Calculated properties

According to r²SCAN+rVV10, Ba3Te2S (space group Immm) has an E_form of -2.19 eV/atom.

According to r²SCAN+U, Ni2V3WP6O24 (space group P1) has a mean Bader atomic volume of nickel of 10.5 Å³, a mean Bader atomic volume of vanadium of 7.8 Å³, a mean Bader atomic volume of tungsten of 9.8 Å³, a mean Bader atomic volume of phosphorus of 2.8 Å³ and a mean Bader atomic volume of oxygen of 15.0 Å³.

At the r²SCAN+rVV10 level, AgRb2Br3 (space group Pnma) shows a C11 of 23.8 GPa, a C12 of 16.2 GPa, a C13 of 12.9 GPa, a C22 of 28.5 GPa, a C23 of 11.9 GPa and a C33 of 28.8 GPa.

At the r2SCAN meta-GGA level, NiFe4 (space group I4/m) shows a d(log moment)/d(log volume) of 0.45 and a hydrostatic bulk modulus of 186 GPa. Measurements on Fe0.8Ni0.2 (alloy, ε (hcp), P63/mmc) find a bulk modulus of 171.8 GPa (high-pressure phase, extrapolated to zero pressure, diamond-anvil XRD).

According to r2SCAN meta-GGA, Co3Hf2Sc2 (space group R-3m) has a N(E_F) including spin-orbit coupling of 0.46 per eV per atom and a binding energy per atom relative to free atoms (SOC included) of 5.04 eV/atom.

At the r2SCAN meta-GGA level, TiThAsO (space group P4/nmm) shows a N(E_F) including spin-orbit coupling of 0.19 per eV per atom.

According to r2SCAN meta-GGA, Y4COS2 (space group P2/m) has a Drude plasma frequency of 3.91 eV, an rms band velocity at the Fermi level of 5.84 ×10⁵ m/s, a product of resistivity and mean free path of 19.9 ×10⁻¹⁶ Ω m², a smallest intraband plasma frequency of 3.69 eV, a largest intraband plasma frequency of 4.18 eV and a ρ × λ (best axis) of 17.8 ×10⁻¹⁶ Ω m².

At the r2SCAN meta-GGA level, CsSrF3 (cesium strontium trifluoride) (space group R-3c) shows an E_form of -3.67 eV/atom.

At the r2SCAN meta-GGA level, AgLiSb2Se4 (space group P2/m) shows an average partial charge on lithium by Bader partitioning of 0.91 e, an average partial charge on silver by Bader partitioning of 0.40 e, an average partial charge on antimony by Bader partitioning of 1.03 e and an average partial charge on selenium by Bader partitioning of -0.84 e.

At the r2SCAN meta-GGA level, PdMoZr2 (space group P4/mmm) shows a Drude plasma frequency of 5.09 eV, an rms band velocity at the Fermi level of 4.74 ×10⁵ m/s, a product of resistivity and mean free path of 10.2 ×10⁻¹⁶ Ω m², a smallest intraband plasma frequency of 4.72 eV, a largest intraband plasma frequency of 5.78 eV and a ρ × λ (best axis) of 8.70 ×10⁻¹⁶ Ω m².

At the r²SCAN+rVV10 level, SnTl3Na3Cl8 (space group R-3m) shows a distance to the convex hull of 52 meV atom⁻¹, an atomisation energy per atom of 3.17 eV/atom, a D_calc of 4.25 g/cm³ and a DFT+SOC formation energy of -1.506 eV/atom.

According to r2SCAN meta-GGA, PuLiOSe (space group P4/nmm) has a principal EFG component V_zz at the Li site of -0.041 ×10²¹ V/m², a (V_xx − V_yy)/V_zz at the Li site of 0.22, a Li quadrupolar coupling constant C_Q (absolute value) of 0.040 MHz, a maximum lithium nuclear quadrupole resonance (NQR) frequency of 0.020 MHz, a principal EFG component V_zz at the O site of -0.88 ×10²¹ V/m² and a (V_xx − V_yy)/V_zz at the O site of 0.76.

At the r2SCAN meta-GGA level, Ga2PdCo (space group P4/mmm) shows a D(E_F) of 0.31 per eV per atom.

According to r2SCAN meta-GGA, MoVTa2 (space group Fm-3m) has an average partial charge on tantalum by Bader partitioning of 0.25 e, an average partial charge on vanadium by Bader partitioning of 0.44 e and an average partial charge on molybdenum by Bader partitioning of -0.94 e.

At the r²SCAN+U level, NiCuKF6 (space group Ima2) shows an E_form of -2.24 eV/atom.

According to r2SCAN meta-GGA, ZnLiP3O9 (space group P212121) has a hydrostatic pressure coefficient of the energy gap of 50.2 meV/GPa, a theoretical derivative of the band gap with respect to ln V of -4.31 eV, a theoretical rate of change of the minimum vertical gap with the natural logarithm of volume of -4.38 eV and a hydrostatic bulk modulus of 85.9 GPa.

At the r²SCAN shifted to the HSE06 gap level, Bi3KO4Cl2 (space group Amm2) shows a RI (long-wavelength limit) of 2.12, a high-frequency dielectric constant of 4.48, a n at 589 nm of 2.19, a long-wavelength refractive-index anisotropy of 0.134, a birefringence Δn at 589 nm of 0.150 and an Abbe's number of 22.

At the r²SCAN+rVV10 level, Cs3CaGe2Cl9 (space group P-3m1) shows an electron effective mass of 0.70 m₀.

At the HSE06 hybrid DFT level, VLa2BaO5 (space group Immm) shows a theoretical band-gap energy of 0.99 eV.

According to r2SCAN meta-GGA, GaZn2BaGe (space group I4mm) has a R(450 nm) of 54 %, a R(550 nm) of 49 %, a R(633 nm) of 47 % and a R(650 nm) of 47 %.

At the r2SCAN meta-GGA level, PuO2Cl2 (space group Pnma) shows an absolute value of the spin moment μ_S at the Pu site (SOC included) of 1.49 Bohr magnetons and a total spin magnetization with SOC of 1.88 μB per formula unit.

According to r2SCAN meta-GGA, PuBaRb2O5 (space group Immm) has an electron density-of-states effective mass of 9.4 m₀, an effective conduction band density of states (300 K) of 7.2e+20 cm^-3, an E(next same-spin CB) − E(lowest CB) of 0.09 eV, a m_h of 13 m₀, a m_dh* of 11 m₀ and an effective density of states at the valence band edge at 300 K of 9.6e+20 cm^-3.

At the r2SCAN meta-GGA level, Pt3Rh2V4 (space group C2/m) shows a N(E_F) including spin-orbit coupling of 0.77 per eV per atom and a binding energy per atom relative to free atoms (SOC included) of 5.42 eV/atom.

At the r²SCAN+rVV10 level, CrRbTe2 (space group P-3m1) shows an energy separation to the next valence band of the same spin of 0.00 eV.

At the r2SCAN meta-GGA level, Au5Cu4Ge (space group P4/mmm) shows an orbital-resolved DOS at E_F for Cu 3d (eV⁻¹ per Cu atom) of 0.11, an orbital-resolved DOS at E_F for Au 5d (eV⁻¹ per Au atom) of 0.090, an orbital-resolved DOS at E_F for Ge 4s (eV⁻¹ per Ge atom) of 0.072 and an orbital-resolved DOS at E_F for Ge 4p (eV⁻¹ per Ge atom) of 0.42.

According to r2SCAN meta-GGA, KPt3AlO8 (space group Cm) has an energy separation between the two highest valence bands of 0.15 eV.

According to r2SCAN meta-GGA, Cr2W3VB4 (space group Amm2) has an absorption cross section per particle volume (C_abs/V) for a small sphere immersed in water, 400 to 700 nm of 13 μm²/μm³ and an absorption cross section per particle volume (C_abs/V) for a small sphere immersed in water, 700 to 1350 nm of 4.1 μm²/μm³.

At the r²SCAN shifted to the HSE06 gap level, La3TiO4Cl5 (space group Pnma) shows a direct absorption onset at α = 1 μm⁻¹ of 5.27 eV, a theoretical excess of the optical onset over the energy gap of 0.14 eV, a direct absorption onset at α = 10 μm⁻¹ of 5.40 eV, a direct absorption coefficient at 589 nm of 0.00 per μm and an ideal solar cell efficiency for a 0.5 μm thick absorber with direct absorption only of 0.0 %.

At the r²SCAN+rVV10 level, C11H6O4 (space group P-1) shows a shear modulus of 6.8 GPa, an E of 17.9 GPa, a Poisson's ratio ν of 0.31, a D_calc of 1.69 g/cm³, a hydrostatic bulk modulus of 14.5 GPa and an A_U of 4.2.

At the r2SCAN meta-GGA level, Zn2Cu4VSc (space group P4/mmm) shows a largest local spin moment inside an integration sphere of 1.51 Bohr magnetons.

At the r2SCAN meta-GGA level, Ga4InIr3Sr2 (space group P-4m2) shows a mean Bader atomic volume of strontium of 17.7 Å³, a mean Bader atomic volume of iridium of 26.7 Å³, a mean Bader atomic volume of indium of 20.7 Å³ and a mean Bader atomic volume of gallium of 15.9 Å³.

According to r2SCAN meta-GGA, Al3Mo2V2 (space group R-3m) has a D(E_F) of 0.85 per eV per atom.